RhWTa₆ (space group I4/mmm) / r²SCAN / 450 nm reflectance 55 % / 550 nm reflectance 58 % / 633 nm reflectance 61 % / 650 nm reflectance 62 %
Y3ScAl8 (space group R3m) / r²SCAN / absorption cross section per unit volume of a small sphere in water from 400 to 700 nm 13 μm²/μm³ / absorption cross section per unit volume of a small sphere in water from 700 to 1350 nm 3.9 μm²/μm³
Al₃CoY₃Si₂ (space group P6̄2m) / r²SCAN / shear modulus 78.8 GPa / E 188 GPa / Poisson's ratio ν 0.19 / ρ 4.55 g cm⁻³ / K 100 GPa / universal anisotropy 0.32
C10H24Cl4CuN4S2 (space group P-1) / r2SCAN+rVV10 shifted to the HSE06 gap / index of refraction at 589 nm for light polarized 35° from the c-axis 1.60 / n(589 nm) at 28° from the a axis 1.77 / principal refractive index at 589 nm (40° from b) 1.82